Simulation summary

Crystal	Symmetry	Case	Method	Remark	Result
amorphous indium-gallium oxide (2:1 In:Ga)	-	In atom (neighbours O at 2.08, 2.10, 2.16, 2.32 and 2.33 Å; nearest metal In at 3.21 Å; 2.06 Å from the defect) at an O vacancy (charge +1; the missing O was bonded to 3 In; nearest metals In at 1.9 Å, In at 2.1 Å, In at 2.3 Å, In at 3.4 Å and In at 3.4 Å)	LAK on r²SCAN geometries	not checked against measurements; a learned potential made the glass; the isotropic part lacks core polarization; this form is never the stable one in HSE06	isotropic ¹¹⁵In hyperfine coupling 581 MHz; principal ¹¹⁵In hyperfine value (smallest in size) 547 MHz; principal ¹¹⁵In hyperfine value (middle in size) 550 MHz; principal ¹¹⁵In hyperfine value (largest in size) 645 MHz
beta-silicon nitride	-	germanium–carbon defect pair (GeSi–CN), charge -1, on the N site with 3 Si at 1.73 to 1.74 Å, atom: Ge with 1 C at 1.80 Å and 3 N at 1.85 Å, part of the defect	PBEsol ΔSCF on r²SCAN geometries	such values missed their lab check	core-level Ge 2p binding-energy shift (relative to Ge on Si's site at charge 0) -1.36 eV
monoclinic ZrO2(-111), hydroxylated (4.5 bridging OH per nm²)	-	reaction O-H* + Hf(OtBu)4 → O-Hf(OtBu)3* + tBuOH (Hf(OtBu)4 = tetrakis(tert-butoxo)hafnium), in-plane cell area 1.33 nm², pressure of the gas 10 Pa	transition-state theory on rev-vdW-DF2//r²SCAN+rVV10	this method missed its lab check on sticking probabilities; includes a rearrangement of the surface	log10 of the net rate per site in s⁻¹, ignoring competing reactions (150 °C) 4.1; log10 of the net rate per site in s⁻¹, ignoring competing reactions (250 °C) 4.0; log10 of the net rate per site in s⁻¹, ignoring competing reactions (350 °C) 4.0; log10 of the net rate per site in s⁻¹, ignoring competing reactions (450 °C) 3.6
non-crystalline Al2O3 with 7.2 surface OH groups per square nanometer	-	Mo(CO)6 adsorbed on a full inhibitor layer of (dimethylamino)dimethyl(octyl)silane (bound by SiMe2(nOct)(NMe2) + H* → SiC10H23* + C2H7N; 2.7 per nm²), less one molecule per cell,, in-plane cell area 1.11 nm²	r²SCAN+rVV10	one patch of a glass that a learned potential made; the slab has a lower form	shortest distance from the molecule's O to an inhibitor's H 2.51 Å; height of the precursor's Mo above the undisturbed layer's top heavy atom 1.1 Å; net Bader charge of the adsorbed molecule -0.03 e
low-cristobalite SiO2(101) with single (non-geminal) silanols at an areal density of 4.9 nm⁻²	-	ordered monolayer of the silanetriol C11H27NO3Si (O-H* + R-Si(OH)3 → O-Si(OH)2R* + H2O, R = 11-aminoundecyl), 2.45 molecules/nm², 1 per cell	r²SCAN+rVV10 on rev-vdW-DF2 geometries	not checked against measurements; the silanes aren't cross-linked	reaction energy per molecule (from the uncoated surface and the gas, negative if favourable) -1.65 eV
reaction MeCpH* → (MeCp)* + H* on Ir(211)	-	MeCpH: 1-methylcyclopentadiene	rev-vdW-DF2	this method missed its lab check	activation barrier from the adsorbed reactant 0.70 eV; energy of the transition state relative to the gas-phase reactant -2.70 eV
clean Si0.75Ge0.25(001)-2×1	-	band of the antisymmetric Si-H stretch of SiH3 bonded to Si (one mode per cell) at the reacting site after the step SiH4(g) → SiH3* + H* (at the two atoms of one dimer (bare Si and bare Si)), 2.4 nm² cell	rev-vdW-DF2	the product may have lower forms	mean length of the stretching bonds 1.496 Å
amorphous multicomponent oxide with In, Ga and Zn cations in a mole ratio of 1:1:2	-	O atom (bonded to 1 In and 3 Zn; 3.03 Å from the defect) at an O vacancy holding one H (charge +1; as H on metal; the missing O was bonded to 1 In, 1 Ga and 2 Zn; nearest metals Zn at 1.9 Å, Ga at 1.9 Å, In at 2.2 Å, Zn at 2.4 Å and In at 3.4 Å)	LAK on r²SCAN geometries	such values missed their lab check; a learned potential made the glass	quadrupole coupling C_Q of ¹⁷O 4.15 MHz
underdense amorphous InGaZnO4 of density 5.53 g/cm³	-	O atom (bonded to 1 In, 1 Ga and 1 Zn; to 1 In and 2 Ga without the defect; 2.25 Å from the defect) at an O vacancy (charge +2; the missing O was bonded to 1 Ga and 2 Zn; nearest metals Zn at 2.3 Å, Ga at 2.3 Å, Ga at 3.0 Å, Zn at 3.2 Å and Ga at 3.8 Å)	LAK on r²SCAN geometries	such values missed their lab check; a learned potential made the glass; includes a lasting rearrangement of the glass	quadrupole coupling C_Q of ¹⁷O 5.21 MHz
silicon	-	carbon–arsenic defect pair (CSi–AsSi), spin state with total moment 1 μB for defect charge 0 and 0 μB for defect charge -1	HSE06	the pair isn't bound at some charges; such energies were too low in their lab check	vertical emission energy if radiative (electron capture at charge 0) 0.09 eV; vertical photoionization energy (electron release from charge -1) 0.38 eV; vertical emission energy if radiative (hole capture at charge -1) 0.76 eV; vertical photoionization energy (hole release from charge 0) 1.05 eV
gaseous Hf(NMe2)(OH)	-	name: (dimethylamido)(hydroxo)hafnium	ωB97M-V//ωB97X-D3(BJ)	-	Hf 5d share of the extra electron's orbital in the relaxed anion 88 %; share of the extra electron's orbital in the relaxed anion that lies outside the free atoms' occupied shells 11 %; root-mean-square radius of the extra electron's orbital in the relaxed anion 1.8 Å
gas-phase reaction Ir(C5Me5)(cod) + NH3 → Ir(NH2)(cod) + C5Me5H	-	cod: 1,5-cyclooctadiene	ωB97M(2)//PBE0-D3(BJ)	not checked against measurements; the saddle lies below the separated products; the functionals disagree widely; the barrier from the reactants' complex may be much higher	activation enthalpy at 298 K (one step, from separated reactants) 190.8 kJ/mol
tetragonal (P42/nmc) ZrO2 with Zn on 9.38% of the cation sites and compensating vacancies on 4.69% of the O sites	-	stress-free, one quasi-random Zr29Zn3O61 cell	r2SCAN	not checked against measurements; the tetragonal cell is distorted, and is tetragonal only on average	shortest edge of the pseudocubic cell 5.111 Å; middle edge of the pseudocubic cell 5.129 Å; longest edge of the pseudocubic cell 5.150 Å
clean TiC(100) versus amorphous HfO2 with a surface OH density of 6.7 per nm²	-	initial uptake of MoO2Cl2 after the inhibitor (dimethylamino)trimethylsilane (100 Pa; a layer with a one-molecule gap in each cell wherever it stays), at 10 Pa precursor	transition-state theory on rev-vdW-DF2//r²SCAN+rVV10 (no better than guessing on published processes)	this method missed its lab check on sticking probabilities; first steps on ideal surfaces, not a film's selectivity; one patch of a glass that a learned potential made; this approach missed its lab check on selectivity	log10 of the uptake rate on TiC(100) over that on HfO2 (250 °C) 0.6
cyclo-CH2CH2CHCHCH adsorbed on Mo(110)	-	-	rev-vdW-DF2	this method missed its lab check	formation energy (against CH4(g) and H2(g)) 3.40 eV
amorphous HfO2	-	reaction Hf-O + NH3 → Hf-NH2 + H-O of one molecule with one Hf-O bond, at the bond with the lowest transition state found	rev-vdW-DF2 on r²SCAN+rVV10 geometries	barely checked against measurements; a learned potential made the glass; probably about 0.2 eV too low, to judge by coupled cluster on molecules; the search is unsure in glasses with a metal; the attacked bond doesn't fully break; includes the molecule's move from another atom, where it may react more easily	activation barrier (from the molecule's lowest state beside the bond) 0.72 eV
Ti-doped tetragonal ZrO2 (P42/nmc) with 6.25% of the cation sites substituted	-	epitaxially strained to the (111) plane of the polar phase at -2% biaxial strain, in its own lowest-energy orientation, single Zr30Ti2O64 SQS	r2SCAN	the same calculation in r2SCAN+rVV10 missed its lab check; linear only in small fields	mean static permittivity (at fixed strain) 44.0; static permittivity normal to the film (at fixed strain, with its fourfold axis at about 55° to the film's normal) 53.2; lowest principal static permittivity (at fixed strain) 18.7; middle principal static permittivity (at fixed strain) 46.1; highest principal static permittivity (at fixed strain) 67.1
β-gallium oxide	C2/m, no. 12	mercury atom occupying a gallium lattice site (HgGa), lowest-energy structure taken separately for each charge	DD-r²SCAN	not checked against measurements	relaxation volume (charge +1, Fermi level at the valence band top) 9.2 Å³; relaxation volume (charge +1, Fermi level at the conduction band bottom) 16.3 Å³
decomposition of adsorbed Ru(tmm)(CO)2 to adsorbed Ru(CO)2 and adsorbed trimethylenemethane on Ru(10-11)	-	tmm: trimethylenemethane	harmonic transition-state theory on RPBE//rev-vdW-DF2	-	log10 of the forward rate constant in s⁻¹ (200 °C) 10.0; log10 of the forward rate constant in s⁻¹ (300 °C) 10.8; log10 of the forward rate constant in s⁻¹ (400 °C) 11.4; log10 of the backward rate constant in s⁻¹ (300 °C, per site at unit coverages) 7.8
barium-doped Hf0.5Zr0.5O2 in the polar Pca2_1 phase, Ba on 3.12% of cation sites with compensating V_O on 1.56% of O sites	-	(001) film, 0% biaxial strain, Zr16Hf15BaO63 SQS cell, single domain, axis 1 = long axis, axis 3 ∥ P (fluorite reference)	r2SCAN	not checked against measurements	elastic constant C11 348 GPa; elastic constant C22 364 GPa; elastic constant C33 369 GPa; elastic constant C23 119 GPa; elastic constant C13 101 GPa; elastic constant C12 129 GPa
wurtzite GaN with 8.33% La on the cation sublattice	-	(0001) film, 0% biaxial strain, one Ga44La4N48 SQS	r2SCAN	not checked against measurements	longitudinal sound speed along c at open circuit 7.42 km/s
4H-SiC	P63mc	Pd on Si's site, on the hexagonal site of Si, net spin 2 μB at charge 0 and 3 μB at charge -1	DD-r²SCAN + one-dimensional multiphonon theory with HSE06 coupling	other routes probably dominate; such values missed their lab check badly, and real capture can be far faster	direct multiphonon capture cross-section at 300 K (electron capture at charge 0) 1.3e-24 cm²
interstitial O in amorphous In-Zn oxide (In:Zn = 1:5)	-	at a site where it rests at charge 0 as a peroxide ion, with O bonded to Zn at 1.99 Å, In at 2.21 Å, and O bonded to Zn at 2.03 Å, In at 2.20 Å, In at 2.47 Å	HSE06 (relaxed in HSE06)	a learned potential made the glass; not checked against measurements, and a related check on crystals missed; one site in one model; includes a lasting rearrangement of the glass	effective correlation energy U -0.78 eV
an isolated pair of neutral Cl and Pb atoms	-	lowest electronic state found, relative to the separate atoms	scalar-relativistic Hartree-Fock	not checked against measurements; lacks spin-orbit coupling, which matters here	interaction energy (1 Å apart) 170.6 eV; interaction energy (1.1 Å apart) 114.0 eV; interaction energy (1.2 Å apart) 77.22 eV; interaction energy (1.3 Å apart) 52.25 eV; interaction energy (1.4 Å apart) 34.94 eV; interaction energy (1.5 Å apart) 22.84 eV
tetragonal (P42/nmc) ZrO2 doped with Sn on 3.12% of the cation sites, plus uncompensated vacancies on 1.56% of the O sites	-	σ = 0, single SQS configuration, Zr31SnO63	HSE06 on r²SCAN+rVV10 geometries	not checked against measurements	highest filled level relative to the polar Pca21 phase's (aligned at the anions) 0.01 eV; lowest empty level relative to the polar Pca21 phase's (aligned at the anions) 0.37 eV
gas-phase dissociative electron attachment e⁻ + SiMe3(StBu) → SiMe2(StBu)⁻ + CH3	-	-	B2GP-PLYP-D3(BJ)//ωB97X-D3(BJ)	not checked against measurements	thermochemical threshold energy at 0 K 2.39 eV
amorphous gallium-zinc oxide (5:1 Ga:Zn)	-	O atom (bonded to 2 Ga; 3.70 Å from the defect) at an O vacancy (charge +2; the missing O was bonded to 1 Ga and 2 Zn; nearest metals Ga at 2.3 Å, Zn at 2.9 Å, Ga at 2.9 Å, Zn at 2.9 Å and Ga at 3.3 Å)	HSE06 on r²SCAN geometries	such values missed their lab check; a learned potential made the glass	quadrupole coupling C_Q of ¹⁷O 5.44 MHz
interstitial H near the interface of amorphous Al2O3 on amorphous SiO2	-	3.6 Å into the amorphous SiO2 from interface 2, bonded to 1 O at charge +1, bonded to 1 Si at charge -1	HSE06	one site in one model; this method missed its lab check; includes rebonding	mass-weighted displacement ΔQ between the charge states (+1/-1) 8.3 amu^½ Å
CH2C(O)CHC(CH2)O/Rh(111)	-	-	r²SCAN+rVV10//rev-vdW-DF2	the same calculation in rev-vdW-DF2 missed its lab check; the slab's lower magnetic state isn't used	formation energy (against CH4(g), H2O(g) and H2(g)) 4.77 eV
amorphous multicomponent oxide with In, Ga and Zn cations in a mole ratio of 1:1:4	-	Ga atom (bonded to 4 O; 3.22 Å from the defect) at an O vacancy (charge +2; the missing O was bonded to 2 Ga and 1 Zn; nearest metals Zn at 2.6 Å, Ga at 3.0 Å, Zn at 3.1 Å, Ga at 3.1 Å and In at 3.1 Å)	HSE06 on r²SCAN geometries	such values missed their lab check; a learned potential made the glass; includes a lasting rearrangement of the glass; the sign means little, as η is near 1	quadrupole coupling C_Q of ⁷¹Ga -10.8 MHz
first intermediate in the aqueous cleavage of the Si-N bond of Si(NH2)3-NHSiH3 (a cluster model of silicon nitride) by water	-	3 further explicit waters, in pure water, associative path; at this point: adduct	ωB97M-V/SMD//B3LYP-D4	-	Si-N Wiberg bond order (bond to the leaving group) 0.74; intrinsic atomic orbital charge on the central Si 1.73 e; intrinsic atomic orbital charge on the leaving N -1.18 e; Si-O Wiberg bond order (new bond) 0.57
Al_N in an amorphous-HfO2 stack with TiN(001) electrodes on both sides	-	interface 1, 2.6 Å from the electrode's outer plane, site bound to 5 Ti, 8.6×10¹³ /cm²	r2SCAN	one site in one model; the defect moves or rebonds away from this site; includes a wider rearrangement of the stack; not checked against measurements	formation energy at the electrode's Fermi level (against fcc Al and N2 molecules) 3.52 eV